Computed values

Within optB88-vdW//rev-vdW-DF2, the reaction HI* → H* + I* on Ru(0001) precovered with 2.9 tmm per nm² (1.02 nm² cell, tmm: trimethylenemethane) (remark: the same calculation in rev-vdW-DF2 missed its lab check on clean surfaces' barriers; any barrier to entering the layer is left out) is found to have an energy of the transition state relative to the gas-phase reactant of 0.07 eV.
Within optB88-vdW//rev-vdW-DF2, SiH₃CH₃* → SiH₂CH₃* + H* on Si-terminated C54-TiSi₂(111) with preadsorbed CH₃ at 10.3 nm⁻² (1.36 nm² cell) (remark: the same calculation in rev-vdW-DF2 missed its lab check on clean surfaces' barriers; the layer has a lower arrangement that the search missed; the barrier may be too high, as the path starts above the reactants' lowest state; the surface itself rearranges; counts from the reactant's rearranged layer; may include a further rebuilding of the surface) is found to have an energy of the transition state relative to the gas-phase reactant of 2.08 eV.